Computed values

compound, system, theory, remark, result
Mo(110) (clean surface), "reaction Hf(MeCp)2Me(OMe) → Hf(MeCp)2Me* + OMe* (Hf(MeCp)2Me(OMe) = methoxo(methyl)bis(methylcyclopentadienyl)hafnium), in-plane cell area 1.12 nm², pressure of the gas 10 Pa", transition-state theory on rev-vdW-DF2//r2SCAN+rVV10, this method missed its lab check on sticking probabilities; a higher saddle may lie on the way; crowded by its periodic images; other bonds change too, log10 of the backward rate constant (s⁻¹) at 250 °C 3.2
W(110) (clean surface), "reaction [C4H10O3P]H* + HfCp(NMe2)3 → [C4H10O3P]Hf(C5H5)(NMe2)2* + HNMe2 (HfCp(NMe2)3 = (cyclopentadienyl)tris(dimethylamido)hafnium) at a full inhibitor layer of butylphosphonic acid (bound by BuPO3H2 → PC4H10O3* + ½ H2; 5.4 per nm²), less one molecule per cell,, in-plane cell area 1.48 nm², pressure of the gas 10 Pa", transition-state theory on rev-vdW-DF2//r2SCAN+rVV10, "not checked against measurements; a higher saddle may lie on the way; a product has no bond to the surface, and might desorb; an unconfirmed saddle; the reference layer relaxed to a lower form; with estimated vibrations", log10 of the backward rate constant (s⁻¹) at 250 °C 7.6
bare Pt(111), "reaction Ru(chd)(CO)3 → C9H7O3Ru* + H* (by C-H scission; Ru(chd)(CO)3 = tricarbonyl(1,3-cyclohexadiene)ruthenium), 1.07 nm² cell, gas at 10 Pa", transition-state theory on r2SCAN+rVV10, this method missed its lab check on sticking probabilities; its electronic state is in doubt; other bonds change too; with estimated vibrations, log10 of the backward rate constant (s⁻¹) at 250 °C 2.9
Ru(0001) (clean surface), "reaction MoCl5 → MoCl4* + Cl* at a full inhibitor layer of acetylacetone (enol) (bound by Hacac → C5H7O2* + ½ H2; 2.5 per nm²), less one molecule per cell,, in-plane cell area 1.57 nm², pressure of the gas 10 Pa", transition-state theory on rev-vdW-DF2//r2SCAN+rVV10, not checked against measurements; its electronic state is in doubt; with estimated vibrations, log10 of the backward rate constant (s⁻¹) at 400 °C 8.5; log10 of the reaction probability per surface collision at 400 °C 0.0
"NH2/NH-terminated amorphous Si3N4 (4.3 NH2/nm², 4.3 NH/nm²)", "reaction N-H* + HfI4 → N-HfI3* + HI, in-plane cell area 1.16 nm², pressure of the gas 10 Pa", transition-state theory on rev-vdW-DF2//r2SCAN+rVV10, this method missed its lab check on sticking probabilities; its edge-sharing tetrahedra may be unusually reactive; one patch of a glass that a learned potential made; other bonds change too; the adsorbed by-product has given its proton to another atom; the slab has a lower form, log10 of the backward rate constant (s⁻¹) at 250 °C 5.9
clean TiSi2(001) with the C54 structure, "reaction HfCl4 → HfCl3* + Cl* at a full inhibitor layer of trimethoxy(propyl)silane (bound by Si(nPr)(OMe)3 → SiC5H13O2* + CH3O*; 1.3 per nm²), in-plane cell area 1.57 nm², pressure of the gas 10 Pa", transition-state theory on optB88-vdW//r2SCAN+rVV10, "not checked against measurements; from a constrained structure, not a true saddle; the inhibitors move aside, over an unknown barrier; the slab has a lower form; with estimated vibrations", log10 of the backward rate constant (s⁻¹) at 250 °C 9.6; log10 of the reaction probability per surface collision at 250 °C 0.0
amorphous Al2O3 with 7.2 OH per nm², "reaction [C5H7O2]* + HfCl4 → Cl* + [C5H7O2]HfCl3* at a full inhibitor layer of acetylacetone (enol) (bound by Hacac + OH* → C5H7O2* + H2O; 3.6 per nm²), 1.11 nm² cell, gas at 10 Pa", transition-state theory on rev-vdW-DF2//r2SCAN+rVV10, "not checked against measurements; a product has no bond to the surface, and might desorb; an unconfirmed saddle; one patch of a glass that a learned potential made; the slab has a lower form; with estimated vibrations", log10 of the backward rate constant (s⁻¹) at 250 °C -4.0
"AlN(0001), with NH2 on three in four of the top Al atoms and NH3 on the rest, carrying the product of N-H* + Mo(NtBu)2(NMe2)2 → N-Mo(NtBu)2(NMe2)* + HNMe2", "reaction Mo(NtBu)2(NMe2)* + H2 → MoH(NtBu)2* + HNMe2, in-plane cell area 1.00 nm², pressure of the gas 10 Pa", transition-state theory on optB88-vdW//r2SCAN+rVV10, not checked against measurements; the polar slab has an unscreened field; the precursor's own reaction is doubtful; the reference surface relaxed to a lower form, "log10 of the backward rate constant (s⁻¹) at 250 °C 0.0; EA (Arrhenius) for volatile product desorption at 250 °C 0.47 eV; lg(k_des/s⁻¹) for gaseous product desorption, T = 250 °C 11.4; log10 of the reaction probability per surface collision at 250 °C -19.1"
bare TiN(100), "reaction [C2H5O]* + MoO2Cl2 → Cl* + [C2H5O]MoO2Cl at a full inhibitor layer of ethanol (bound by EtOH → C2H5O* + ½ H2; 6.7 per nm²), 1.78 nm² cell, gas at 10 Pa", transition-state theory on r2SCAN+rVV10, not checked against measurements; with estimated vibrations, log10 of the backward rate constant (s⁻¹) at 400 °C 9.8; log10 of the reaction probability per surface collision at 400 °C -12.0
"native oxide of Co metal (wurtzite CoO(0001) model, 5.7 bridging OH groups per nm²)", "reaction [C4H9S]* + MoCl5 → Cl* + [C4H9S]MoCl4 at a full inhibitor layer of butanethiol (bound by BuSH + OH* → C4H9S* + H2O; 5.7 per nm²), in-plane cell area 1.40 nm², pressure of the gas 10 Pa", transition-state theory on HSE06-D3(BJ)//r2SCAN+rVV10, "not checked against measurements; a higher saddle may lie on the way; from a constrained structure, not a true saddle; in the adsorbed product the ligand only bridges to the surface; its electronic state is in doubt; other bonds change too; with estimated vibrations", log10 of the backward rate constant (s⁻¹) at 400 °C 10.0
amorphous InGaZnO4 with 6.9 OH/nm², "reaction O-H* + HfCl4 → O-HfCl3* + HCl, in-plane cell area 1.16 nm², pressure of the gas 10 Pa", transition-state theory on rev-vdW-DF2//r2SCAN+rVV10, this method missed its lab check on sticking probabilities; one patch of a glass that a learned potential made; the slab has a lower form, log10 of the backward rate constant (s⁻¹) at 250 °C 10.6; log10 of the reaction probability per surface collision at 250 °C 0.0
bare Cu(111), "reaction [C4H10O3P]* + MoO2Cl2 → Cl* + [C4H10O3P]MoO2Cl* at a full inhibitor layer of butylphosphonic acid (bound by BuPO3H2 → PC4H10O3* + ½ H2; 5.4 per nm²), 1.48 nm² cell, gas at 10 Pa", transition-state theory on optB88-vdW//r2SCAN+rVV10, "not checked against measurements; a chelated product may be lower; a higher saddle may lie on the way; from a constrained structure, not a true saddle; the top may be a constrained point on the way into the layer; with estimated vibrations", log10 of the backward rate constant (s⁻¹) at 400 °C 1.7
amorphous SiO2 with 4.1 OH/nm², "reaction O-H* + SiH3Cl → O-SiH3* + HCl, in-plane cell area 1.45 nm², pressure of the gas 10 Pa", transition-state theory on r2SCAN+rVV10, this method missed its lab check on sticking probabilities; one patch of a glass that a learned potential made; the reference surface relaxed to a lower form; the slab has a lower form, log10 of the backward rate constant (s⁻¹) at 250 °C 2.0; log10 of the reaction probability per surface collision at 250 °C -8.9
(0001)-oriented 4H-SiC whose topmost Si atoms each carry one OH, "reaction O-H* + MoF6 → O-MoF5* + HF, in-plane cell area 0.98 nm², pressure of the gas 10 Pa", transition-state theory on HSE06-D3(BJ)//r2SCAN+rVV10, r2SCAN+rVV10 missed its lab check on sticking probabilities; a higher saddle may lie on the way; on the hexagonally stacked one of this polytype's two terraces, log10 of the backward rate constant (s⁻¹) at 250 °C 7.9; log10 of the reaction probability per surface collision at 250 °C -4.7
hydroxylated monoclinic ZrO2(-111) facet bearing 4.5 bridging OH groups per square nanometer, "reaction O-H* + Hf(MeCp)2Me(OMe) → O-Hf(MeCp)2Me* + MeOH (Hf(MeCp)2Me(OMe) = methoxo(methyl)bis(methylcyclopentadienyl)hafnium), in-plane cell area 1.33 nm², pressure of the gas 10 Pa", transition-state theory on ωB97M-V//r2SCAN+rVV10, r2SCAN+rVV10 missed its lab check on sticking probabilities; a lower path may exist, log10 of the backward rate constant (s⁻¹) at 250 °C 4.6; log10 of the reaction probability per surface collision at 250 °C 0.0
"hydroxylated monoclinic HfO2(-111), with 2.3 terminal OH and 2.3 bridging OH per nm²", "reaction O-H* + SiMe3(NMe2) → O-SiMe3* + HNMe2 (SiMe3(NMe2) = (dimethylamino)trimethylsilane), 1.31 nm² cell, gas at 10 Pa", transition-state theory on r2SCAN+rVV10, this method missed its lab check on sticking probabilities; the reference surface relaxed to a lower form, log10 of the backward rate constant (s⁻¹) at 250 °C -0.5; log10 of the reaction probability per surface collision at 250 °C -4.5
amorphous Ta2O5 with 4.7 OH/nm², "reaction O-H* + MoF6 → O-MoF5* + HF, in-plane cell area 1.27 nm², pressure of the gas 10 Pa", transition-state theory on ωB97M-V//r2SCAN+rVV10, "r2SCAN+rVV10 missed its lab check on sticking probabilities; a lower path may exist; a proton moves first, over the path's highest saddle; one patch of a glass that a learned potential made; other bonds change too; the slab has a lower form", log10 of the backward rate constant (s⁻¹) at 250 °C 7.5; log10 of the reaction probability per surface collision at 250 °C 0.0